Computed values

With r²SCAN, we obtain for KCu3S2 (space group #166) a net moment of 0.0 μB/atom. With r2SCAN+rVV10, we obtain for YAg5Te4 (space group P-1) an energy of formation of -0.5 eV/atom. Calculations on LaNi2Zn3 (space group P6/mmm) with r²SCAN yield a bulk modulus of 105 GPa. With G0W0@r2SCAN, before the exciton, we obtain for BeGeAs2 (space group #122) a theoretical band gap by G0W0, before the exciton of 1.52 eV. Calculations on the BeSb2O6 (103) surface (space group #136) with r²SCAN yield an ionization energy of 8.4 eV. Calculations on Si6P2S9 (space group C2) with HSEsol yield a theoretical band gap of 3.0 eV. With r²SCAN, we obtain for ZrN (space group #194) a density of 7.23 g/cm³, a cohesive energy of 7.19 eV/atom and a states at Fermi level of 0.101 per eV per atom. As measured, ZrN (Fm-3m) has a density of 7.37 g/cm³. As measured, ZrN (NaCl type, Fm-3m) has a cohesive energy of 7.25 eV per atom. With r²SCAN, we obtain for the (0001) surface of Ta2S3 (space group P63/mmc) a work function of 5.5 eV. Calculations on BaAgCuSe2 (space group Pnma) with r²SCAN yield a net moment of 0.0 μB/atom. Calculations on CaPdCu4 (space group #216) with r²SCAN yield an energy of formation of -0.2 eV/atom. Calculations on Mg4B6O13 (space group #217) with HSE06 yield a net moment of 0.0 μB/atom. Calculations on Mg2Cu3Ge (space group P63/mmc) with r²SCAN yield an energy of formation of -0.2 eV/atom. Calculations on palmierite-type Ba3Nb2O8 (space group R-3m) with r²SCAN yield an energy of formation of -3.2 eV/atom. With r2SCAN+rVV10, we obtain for low-temperature LaIr2Si2 a density of 11.00 g/cm³, an energy above competing phases of -87 meV/atom, a cohesive energy of 6.93 eV/atom and a states at Fermi level of 0.32 per eV per atom. With r2SCAN+U, we obtain for Cd2CoTeO6 (space group #14) a net moment of 0.0 μB/atom. With r2SCAN+rVV10, we obtain for the (201) surface of BaSrSn2Se4 (space group P2) a surface energy of 0.3 J/m2. Calculations on IrGeAs (space group #31) with r²SCAN yield an energy of formation of -0.4 eV/atom. Calculations on SnNb6O16 (space group #15) with r²SCAN yield a mean surface energy of the equilibrium shape of 0.65 J/m², a share of the equilibrium shape on its main form of face of 43 %, a flatness of the equilibrium shape of 1.7, an elongation of the equilibrium shape of 1, a sphericity of the equilibrium shape of 0.85 and a formation energy of a 5 nm particle of -2.699 eV per atom. Calculations on CuVS3 (space group #20) with HSE06 with spin-orbit coupling yield an excess of the least direct gap over the band gap by HSE06 with spin-orbit coupling of 0.52 eV and a narrowing of HSE06's band gap by spin-orbit coupling of 0.00 eV. Calculations on Tl6Ti2O7 (space group #148) with DD-r2SCANH with spin-orbit coupling yield an excess of the least direct gap over the band gap by DD-r2SCANH of 0.17 eV. With r²SCAN, we obtain for MgSO3 (space group R-3) a shear modulus of 40 GPa and a Young's modulus of 102 GPa. With r²SCAN, we obtain for WIrAl (space group F-43m) a shear modulus of 97 GPa and a Young's modulus of 254 GPa. With r²SCAN, we obtain for CaSnN2 (space group R-3m) a net moment of 0.0 μB/atom. With r²SCAN, we obtain for the Sc5Se5S3 (001) surface (space group #4) an adsorption energy of whole H2O in r2SCAN of -1.25 eV.